First-principles data

TASK predicts that the (11-20) surface of Cd4HgS2Se3 (space group R3m) (4.2 Å film) has a computed band gap of 2.8 eV.